{"compound": "ferroelectric lithium tantalate", "space_group": "R3c, no. 161", "method": "MACE-MPA-0 (machine-learned potential)", "lowest q = 0 optical phonon frequency ν_opt (minus sign if imaginary) [cm-1]": 132.0}
{"compound": "YGaAl₂N₄", "space_group": "P4̄2m, no. 111", "system": "cell parameters taken from ScGaAl₂N₄", "method": "GGA-PBEsol", "lowest q = 0 optical phonon frequency ν_opt (minus sign if imaginary) [cm-1]": 166.6, "mean electronic dielectric constant ε_∞": 5.936}
{"compound": "LuSc2N3", "space_group": "Immm", "method": "WC", "lowest q = 0 optical phonon frequency ν_opt (minus sign if imaginary) [cm-1]": 173.4}
{"compound": "nantokite (copper(I) chloride)", "system": "biaxial ε_∥ = +1.5%, (110) plane", "method": "GFN1-xTB (tight binding)", "lowest q = 0 optical phonon frequency ν_opt (minus sign if imaginary) [cm-1]": 210.3}